DFT (r2SCAN) predicts that BaAu₂ZnAl (#119) has a V_zz(Au) of 9.76 ×10²¹ V/m² and a η_Q(Au) of 0.63. DFT (r2SCAN) gives Ba2Pd6AuGe (C2/m) a V_zz(Au) of -37.4 ×10²¹ V/m² and a η_Q(Au) of 0.24. DFT (r2SCAN) gives Sr2PtIrO6 (C2/m) a V_zz(Ir) of -21.1 ×10²¹ V/m² and a η_Q(Ir) of 0.03. DFT (r2SCAN) predicts that PdAu₂Sn₆ (#12) has a V_zz(Au) of 4.75 ×10²¹ V/m² and a η_Q(Au) of 0.08. DFT (r2SCAN) predicts that EuOs₂P₂ (#139) has a V_zz(Os) of 19.3 ×10²¹ V/m² and a η_Q(Os) of 0.00. DFT (r2SCAN) predicts that Ca₂Pd₂Au (#71) has a V_zz(Au) of 26.9 ×10²¹ V/m², a η_Q(Au) of 0.79, an Au NQCC (absolute value) of 356 MHz and a maximum gold nuclear quadrupole resonance (NQR) frequency of 196 MHz. DFT (r2SCAN) gives Hf₂NiIr (#11) a V_zz(Ir) of 25.0 ×10²¹ V/m² and a η_Q(Ir) of 0.05. DFT (r2SCAN) predicts that CaPdPtGe₂ (#129) has a V_zz(Pt) of -2.92 ×10²¹ V/m² and a η_Q(Pt) of 0.00.